Simulation summary

Fe11Ir5 in P4/mmm / r²SCAN / ΔE$_f$ -0.17 eV per atom
zinc indium sulfide ZnIn$_2$S$_4$ in R3m, #160 / r2SCAN+rVV10 / modulus of elasticity in shear 21 GPa / E-modulus 55 GPa
Zn5Se4S in R3m / r²SCAN / hydrogenic donor ionization energy E$_D$ 23.3 meV / donor Bohr radius 32.9 Å / static permittivity ε$_s$ in the screened Coulomb potential of a point charge 9.4
BaCa2Br6 in P-31m / HSE06 / calculated bandgap energy 5.96 eV